Computed values

monoclinic Sc₂TiSiO₇ (Cm, No. 8)
functional: rev-vdW-DF2+U
remark: doubtful
hole mass (harmonic mean over directions): 4.808 m_e